Calculated properties

formula; case; functional; remark; segregation energy from a substitutional site in bulk Ti (negative if bound) [eV]
Cd in hcp Ti at the symmetric tilt grain boundary with boundary plane (10-11) and rotation axis [1-210]; substituting on the most compressed Ti site, one solute atom per 0.78 nm²; r²SCAN; this method missed its lab check; 0.06